Computed values

## 2D heterostructure PtTeSe/antimonene
r2SCAN+rVV10 results
binding energy: 14.8 meV/Å²
spacing: 3.43 Å
interface dipole: 0.374 eV

## baddeleyite-type ZrO$_2$(111)/TiN(001) interface
r2SCAN+rVV10 results
spacing: 1.93 Å

## R-3c Ba3W2O9(11-20) on P42/ncm AuBr(001)
r2SCAN+rVV10 results
work of separation: 0.277 J/m²
shortest distance across: 2.89 Å
interface dipole: -0.384 eV

## α-Al(110)/hexagonal Hf$_5$Si$_3$(10$\bar{1}$0) interface
r2SCAN+rVV10 results
work of separation: 3.44 J/m²
shortest distance across: 2.51 Å
contact potential: 0.213 eV